DFT results

According to PBEsol, CdZnSe2 [P3m1, #156] (remark: doubtful) has an ε(0) of 11.1. According to PBEsol, Li2Ni3Ga [R-3m] (-1% biaxial strain in the (10-10) plane) has a c of 11.54 angstrom, a mass density of 5.758 g cm⁻³, a mean NN distance of 2.479 angstrom, a d_min(Ga–first shell) of 2.359 angstrom, a longest Ga bond length in the first coordination shell of 2.363 angstrom and a lattice strain perpendicular to the (10-10) planes of 0.748 %.